{"formula": "rhombohedral CaFeMoSb2P6O24", "sg": "R3", "case": "carriers: both", "xc": "HSE06 with spin-orbit coupling where it matters, at 300 K", "remark": "without spin-orbit coupling", "electron density-of-states effective mass (HSE06) [m_0]": 9.95, "density of states effective mass of holes calculated with the HSE06 hybrid functional [m_0]": 14.11}
{"formula": "Be2GaPN4", "sg": "Pnma", "xc": "HSE06 with spin-orbit coupling where it matters, at 300 K", "electron density-of-states effective mass (HSE06) [m_0]": 0.48}
{"formula": "Mg4Sb2O9", "sg": "P-3c1", "case": "carriers: electrons", "xc": "HSE06 with spin-orbit coupling where it matters, at 300 K", "electron density-of-states effective mass (HSE06) [m_0]": 0.37}
{"formula": "monoclinic Ga2Ge2O7", "sg": "P2/m", "xc": "HSE06 with spin-orbit coupling where it matters, at 300 K", "electron density-of-states effective mass (HSE06) [m_0]": 0.29}
{"formula": "trigonal Zn4Sb2O9", "sg": "P-3c1", "case": "carriers: electrons", "xc": "HSE06 with spin-orbit coupling where it matters, at 300 K", "electron density-of-states effective mass (HSE06) [m_0]": 0.26}
{"formula": "trigonal Al3GaBe4Mg2N8", "sg": "P-3m1", "xc": "HSE06 with spin-orbit coupling where it matters, at 300 K", "electron density-of-states effective mass (HSE06) [m_0]": 0.34}
{"formula": "ZnGa4SnSi3O15", "sg": "P21/m", "case": "carriers: electrons", "xc": "HSE06 with spin-orbit coupling where it matters, at 300 K", "electron density-of-states effective mass (HSE06) [m_0]": 0.47}
{"formula": "corundum-type In2O3", "sg": "R-3c", "xc": "HSE06 with spin-orbit coupling where it matters, at 300 K", "electron density-of-states effective mass (HSE06) [m_0]": 0.21}